At the r2SCAN-D4//ωB97X-D3(BJ) level, gaseous CoCp(PF3)⁺ (quartet, cation of: (cyclopentadienyl)(trifluorophosphine)cobalt) (remark: the doublet is spin-contaminated, so the true gap may differ much; a ground state's spin is unsure) shows an E_elec(S = 1/2) − E_elec(S = 3/2) of -0.04 eV. According to PBE0-D3(BJ)//ωB97X-D3(BJ), gaseous Co(acac)(C4H6)⁺ (quartet, cation of: (acetylacetonato)(butadiene)cobalt) (remark: a ground state's spin is unsure) has an E_elec(S = 1/2) − E_elec(S = 3/2) of 0.08 eV.